Calculated properties

An O atom (bonded to 2 In and 2 Zn; 2.96 Å from the defect) at interstitial H (charge -1; as H on metal; nearest metals Zn at 1.8 Å, In at 2.0 Å, Zn at 2.8 Å, Zn at 3.0 Å and In at 3.0 Å) in amorphous In-Zn oxide (In:Zn = 1:2) was studied in LAK on r²SCAN geometries (remark: such values missed their lab check; a learned potential made the glass; usually not the lowest form at this charge), where its NQCC C_Q for ¹⁷O equals 1.47 MHz.
Within HSE06 on r²SCAN geometries, an O atom (bonded to 4 In at 2.11 to 2.53 Å) in a-In-Ga-O (cation ratio In:Ga = 2:1) (pristine, quenched model 4) (remark: such values missed their lab check; a learned potential made the glass) is found to have a NQCC C_Q for ¹⁷O of 2.90 MHz.
An O atom (bonded to 4 Zn; 3.43 Å from the defect) at interstitial H (charge +1; as a hydroxyl; nearest metals Ga at 2.5 Å, Zn at 2.6 Å, Zn at 2.7 Å, Ga at 2.8 Å and Zn at 3.0 Å) in amorphous Ga-Zn oxide (Ga:Zn = 1:2) was studied in LAK on r²SCAN geometries (remark: such values missed their lab check; a learned potential made the glass; includes a lasting rearrangement of the glass), where its NQCC C_Q for ¹⁷O equals -1.14 MHz.
An O atom (bonded to 3 Ga at 1.77 to 1.95 Å) in amorphous Ga2O3 (pristine, quenched model 8) was studied in HSE06 on r²SCAN geometries (remark: such values missed their lab check; a learned potential made the glass), where its NQCC C_Q for ¹⁷O equals 5.64 MHz.
Within HSE06 on r²SCAN geometries, an O atom (bonded to 2 Ga and 1 Zn at 1.83 to 1.94 Å) in a-Ga-Zn-O (cation ratio Ga:Zn = 1:1) (pristine, quenched model 5) (remark: such values missed their lab check; a learned potential made the glass) is found to have a NQCC C_Q for ¹⁷O of 5.58 MHz.
Within r²SCAN, an O atom (bonded to 4 In; 3.45 Å from the defect) at interstitial H (charge +1; as a hydroxyl; nearest metals In at 2.6 Å, In at 2.6 Å, In at 2.6 Å, In at 2.7 Å and In at 2.8 Å) in amorphous In2O3 (remark: such values missed their lab check; a learned potential made the glass) is found to have a NQCC C_Q for ¹⁷O of -2.73 MHz and an asymmetry parameter of the nuclear quadrupole interaction of 0.46.
Within HSE06 on r²SCAN geometries, an O atom (bonded to 1 In, 2 Ga and 1 Zn at 1.88 to 2.34 Å) in a-InGaZnO (In:Ga:Zn = 1:2:1) (pristine, quenched model 8) (remark: such values missed their lab check; a learned potential made the glass) is found to have a NQCC C_Q for ¹⁷O of 3.52 MHz.
Within r²SCAN, an O atom (bonded to 4 In; 3.76 Å from the defect) at an O vacancy (charge 0; the missing O was bonded to 3 In; nearest metals In at 1.9 Å, In at 2.0 Å, In at 2.5 Å, Zn at 3.0 Å and Zn at 3.1 Å) in amorphous In-Zn oxide (In:Zn = 2:1) (remark: such values missed their lab check; a learned potential made the glass) is found to have a NQCC C_Q for ¹⁷O of 2.74 MHz and an asymmetry parameter of the nuclear quadrupole interaction of 0.32.
An O atom (bonded to 1 In and 2 Ga; 3.39 Å from the defect) at interstitial H (charge -1; as a hydroxyl; nearest metals Ga at 2.4 Å, Ga at 2.6 Å, Zn at 2.7 Å, Ga at 2.8 Å and In at 3.0 Å) in a-InGaZnO (In:Ga:Zn = 1:4:1) was studied in r²SCAN (remark: such values missed their lab check; a learned potential made the glass; it may ionize in a larger cell; metals trap two of the electrons, and in HSE06 such forms are almost never as stable as charge +1), where its NQCC C_Q for ¹⁷O equals 5.62 MHz and its asymmetry parameter of the nuclear quadrupole interaction equals 0.39.
Within HSE06 on r²SCAN geometries, an O atom (bonded to 3 In; 3.02 Å from the defect) at an O vacancy holding one H (charge -1; as H on metal; the missing O was bonded to 3 In and 1 Ga; nearest metals In at 1.8 Å, Ga at 1.9 Å, In at 2.4 Å, In at 2.8 Å and In at 3.4 Å) in a-InGaZnO (In:Ga:Zn = 10:1:1) (remark: such values missed their lab check; a learned potential made the glass; it may ionize in a larger cell; metals trap two of the electrons, and in HSE06 such forms are almost never as stable as charge +1) is found to have a NQCC C_Q for ¹⁷O of 6.14 MHz.
An O atom (bonded to 1 In, 1 Ga and 1 Zn; 2.59 Å from the defect) at interstitial H (charge -1; as H on metal; nearest metals In at 1.8 Å, In at 2.1 Å, Zn at 2.2 Å, Zn at 2.4 Å and Zn at 3.2 Å) in a-InGaZnO (In:Ga:Zn = 1:1:4) was studied in r²SCAN (remark: such values missed their lab check; a learned potential made the glass; usually not the lowest form at this charge), where its NQCC C_Q for ¹⁷O equals 3.86 MHz and its asymmetry parameter of the nuclear quadrupole interaction equals 0.43.
Within r²SCAN, an O atom (bonded to 3 Ga and 1 Zn; 2.66 Å from the defect) at an O vacancy holding one H (charge +1; as H on metal; the missing O was bonded to 3 Ga; nearest metals Ga at 1.6 Å, Ga at 2.7 Å, Ga at 3.2 Å, Ga at 3.4 Å and Zn at 3.4 Å) in amorphous Ga-Zn oxide (Ga:Zn = 2:1) (remark: such values missed their lab check; a learned potential made the glass) is found to have a NQCC C_Q for ¹⁷O of 3.07 MHz and an asymmetry parameter of the nuclear quadrupole interaction of 0.44.
An O atom (bonded to 3 Ga; 3.36 Å from the defect) at interstitial H (charge -1; as a hydroxyl; nearest metals Ga at 2.4 Å, Ga at 2.5 Å, In at 2.6 Å, Ga at 3.0 Å and Ga at 3.1 Å) in a-In-Ga-O (cation ratio In:Ga = 1:5) was studied in HSE06 on r²SCAN geometries (remark: such values missed their lab check; a learned potential made the glass; metals trap two of the electrons, and in HSE06 such forms are almost never as stable as charge +1), where its NQCC C_Q for ¹⁷O equals 4.99 MHz.
Within LAK on r²SCAN geometries, an O atom (bonded to 2 Ga; 3.66 Å from the defect) at interstitial H (charge -1; as H on metal; nearest metals Zn at 1.6 Å, Ga at 1.7 Å, Ga at 3.2 Å, Ga at 3.5 Å and Zn at 3.6 Å) in amorphous In-Ga-Zn oxide (In:Ga:Zn = 2:3:1) (remark: such values missed their lab check; a learned potential made the glass; usually not the lowest form at this charge) is found to have a NQCC C_Q for ¹⁷O of 4.61 MHz.
An O atom (bonded to 4 In at 2.09 to 2.40 Å) in a-InGaZnO (In:Ga:Zn = 3:2:1) (pristine, quenched model 7) was studied in r²SCAN (remark: such values missed their lab check; a learned potential made the glass), where its NQCC C_Q for ¹⁷O equals -2.22 MHz and its asymmetry parameter of the nuclear quadrupole interaction equals 0.83.
Within LAK on r²SCAN geometries, an O atom (bonded to 2 In, 1 Ga and 1 Zn; 2.73 Å from the defect) at interstitial H (charge +1; as a hydroxyl; nearest metals Zn at 2.3 Å, Ga at 2.5 Å, In at 2.6 Å, In at 3.4 Å and In at 3.4 Å) in a-InGaZnO (In:Ga:Zn = 4:1:1) (remark: such values missed their lab check; a learned potential made the glass; includes a lasting rearrangement of the glass) is found to have a NQCC C_Q for ¹⁷O of -1.09 MHz.
Within HSE06 on r²SCAN geometries, an O atom (bonded to 3 In at 2.15 to 2.29 Å) in amorphous In-Ga oxide (In:Ga = 1:1) (defect-free, quenched sample 8) (remark: such values missed their lab check; a learned potential made the glass) is found to have a NQCC C_Q for ¹⁷O of 3.76 MHz.
An O atom (bonded to 4 Zn; 2.54 Å from the defect) at an O vacancy (charge +2; the missing O was bonded to 2 In and 2 Zn; nearest metals Zn at 2.0 Å, In at 2.4 Å, Zn at 2.6 Å, In at 2.9 Å and Zn at 3.3 Å) in a-In-Zn-O (cation ratio In:Zn = 1:5) was studied in LAK on r²SCAN geometries (remark: such values missed their lab check; a learned potential made the glass), where its NQCC C_Q for ¹⁷O equals 2.12 MHz.
An O atom (bonded to 3 In and 1 Zn at 2.00 to 2.36 Å) in amorphous In-Zn oxide (In:Zn = 1:3) (defect-free, quenched sample 7) was studied in r²SCAN (remark: such values missed their lab check; a learned potential made the glass), where its NQCC C_Q for ¹⁷O equals -2.12 MHz and its asymmetry parameter of the nuclear quadrupole interaction equals 0.22.
Within HSE06 on r²SCAN geometries, an O atom (bonded to 4 Zn; 3.90 Å from the defect) at an O vacancy holding one H (charge -1; as H on metal; the missing O was bonded to 1 Ga and 3 Zn; nearest metals Zn at 1.5 Å, Ga at 1.7 Å, Zn at 2.0 Å, Zn at 2.3 Å and Ga at 3.5 Å) in a-InGaZnO (In:Ga:Zn = 1:3:6) (remark: such values missed their lab check; a learned potential made the glass; metals trap two of the electrons, and in HSE06 such forms are almost never as stable as charge +1) is found to have a NQCC C_Q for ¹⁷O of 4.65 MHz.
Within HSE06 on r²SCAN geometries, an O atom (bonded to 2 In, 1 Ga and 1 Zn; 3.10 Å from the defect) at an O vacancy holding one H (charge +1; as H on metal; the missing O was bonded to 2 In and 2 Zn; nearest metals Zn at 1.7 Å, Zn at 1.8 Å, In at 2.5 Å, In at 2.7 Å and Zn at 3.6 Å) in a-InGaZnO (In:Ga:Zn = 3:1:1) (remark: such values missed their lab check; a learned potential made the glass) is found to have a NQCC C_Q for ¹⁷O of 2.88 MHz.
Within HSE06 on r²SCAN geometries, an O atom (neighbours Zn at 1.96 Å (which has 4 O), In at 2.12 Å (6 O), In at 2.22 Å (6 O), In at 2.32 Å (5 O); 2.15 Å from the defect) at an O vacancy (charge 0; the missing O was bonded to 3 In and 1 Zn; nearest metals In at 1.8 Å, Zn at 2.1 Å, In at 2.3 Å, In at 2.3 Å and Ga at 3.3 Å) in a-InGaZnO (In:Ga:Zn = 2:1:1) (remark: such values missed their lab check; a learned potential made the glass) is found to have a NQCC C_Q for ¹⁷O of -2.78 MHz and an asymmetry parameter of the nuclear quadrupole interaction of 0.78.
Within LAK on r²SCAN geometries, an O atom (bonded to 3 In and 1 Zn; 2.98 Å from the defect) at an O vacancy holding one H (charge -1; as H on metal; the missing O was bonded to 3 In and 1 Zn; nearest metals In at 2.0 Å, Zn at 2.4 Å, In at 2.4 Å, In at 2.5 Å and Zn at 2.9 Å) in a-InGaZnO (In:Ga:Zn = 2:1:3) (remark: such values missed their lab check; a learned potential made the glass; metals trap two of the electrons, and in HSE06 such forms are almost never as stable as charge +1; includes a lasting rearrangement of the glass) is found to have a NQCC C_Q for ¹⁷O of 1.64 MHz.
An O atom (bonded to 1 In and 2 Zn; to 3 In and 1 Zn without the defect; 1.86 Å from the defect) at an O vacancy (charge +2; the missing O was bonded to 3 In and 1 Zn; nearest metals Zn at 2.1 Å, In at 2.5 Å, In at 2.6 Å, In at 2.8 Å and Zn at 3.1 Å) in amorphous In-Ga-Zn oxide (In:Ga:Zn = 5:1:3) was studied in HSE06 on r²SCAN geometries (remark: such values missed their lab check; a learned potential made the glass; includes a lasting rearrangement of the glass), where its NQCC C_Q for ¹⁷O equals 5.42 MHz.
Within HSE06 on r²SCAN geometries, an O atom (bonded to 4 In at 2.15 to 2.26 Å) in amorphous In-Ga oxide (In:Ga = 3:1) (defect-free, quenched sample 5) (remark: such values missed their lab check; a learned potential made the glass) is found to have a NQCC C_Q for ¹⁷O of 1.87 MHz.
Within HSE06 on r²SCAN geometries, an O atom (neighbours Zn at 2.02 Å (which has 5 O), In at 2.17 Å (5 O), In at 2.18 Å (5 O), Zn at 2.29 Å (4 O); 2.66 Å from the defect) at an O vacancy (charge 0; the missing O was bonded to 2 In and 2 Zn; nearest metals In at 1.7 Å, In at 2.0 Å, Zn at 2.1 Å, Zn at 2.5 Å and In at 3.6 Å) in a-In-Zn-O (cation ratio In:Zn = 1:1) (remark: such values missed their lab check; a learned potential made the glass) is found to have a NQCC C_Q for ¹⁷O of -2.34 MHz and an asymmetry parameter of the nuclear quadrupole interaction of 0.40.
An O atom (bonded to 1 In, 1 Ga and 2 Zn; 3.09 Å from the defect) at an O vacancy (charge 0; the missing O was bonded to 2 In and 2 Zn; nearest metals Zn at 1.6 Å, In at 1.9 Å, In at 2.4 Å, Zn at 2.6 Å and Ga at 3.3 Å) in a-InGaZnO (In:Ga:Zn = 1:1:2) was studied in HSE06 on r²SCAN geometries (remark: such values missed their lab check; a learned potential made the glass), where its NQCC C_Q for ¹⁷O equals -1.93 MHz.
An O atom (bonded to 4 In at 2.08 to 2.58 Å) in a-In-Zn-O (cation ratio In:Zn = 5:1) (pristine, quenched model 7) was studied in HSE06 on r²SCAN geometries (remark: such values missed their lab check; a learned potential made the glass), where its NQCC C_Q for ¹⁷O equals 4.71 MHz.
An O atom (bonded to 2 In and 1 Ga; 3.81 Å from the defect) at interstitial H (charge -1; as a hydroxyl; nearest metals Ga at 2.5 Å, In at 2.7 Å, Ga at 2.8 Å, Ga at 3.0 Å and In at 3.1 Å) in amorphous In-Ga oxide (In:Ga = 1:2) was studied in r²SCAN (remark: such values missed their lab check; a learned potential made the glass; metals trap two of the electrons, and in HSE06 such forms are almost never as stable as charge +1), where its NQCC C_Q for ¹⁷O equals 5.32 MHz and its asymmetry parameter of the nuclear quadrupole interaction equals 0.12.
Within r²SCAN, an O atom (bonded to 2 In and 2 Ga; to 2 In and 1 Ga without the defect; 3.13 Å from the defect) at interstitial H (charge +1; as a hydroxyl; nearest metals Zn at 2.3 Å, In at 2.6 Å, Ga at 2.8 Å, Zn at 2.9 Å and Ga at 2.9 Å) in a-InGaZnO (In:Ga:Zn = 1:3:2) (remark: such values missed their lab check; a learned potential made the glass; includes a lasting rearrangement of the glass) is found to have a NQCC C_Q for ¹⁷O of 2.14 MHz and an asymmetry parameter of the nuclear quadrupole interaction of 0.20.
Within LAK on r²SCAN geometries, an O atom (bonded to 2 In and 2 Zn; 2.70 Å from the defect) at an O vacancy holding two H (charge 0; as two H on metals; the missing O was bonded to 1 In and 3 Zn; nearest metals Zn at 1.8 Å, In at 1.9 Å, Zn at 2.0 Å, Zn at 3.2 Å and Zn at 3.2 Å) in low-density a-InGaZnO4 model with ρ = 4.75 g·cm⁻³ (remark: such values missed their lab check; a learned potential made the glass; includes a lasting rearrangement of the glass) is found to have a NQCC C_Q for ¹⁷O of 2.40 MHz.